Computed values

formula  case  theory  remark  E$_{kin}$ of the projectile [eV]
initially bare monoclinic HfO2(-111), after adding 10.7 HF per nm²  one impact of a neutral 25 eV Ar atom, normal incidence, impact line 1.26 Å from a H atom 0.3 Å below the top and 1.79 Å from a F atom 0.2 Å below the top, slab at 0 K, at peak force on the projectile  r2SCAN molecular dynamics  the total energy wasn't well conserved; one trajectory, not a mean  9.26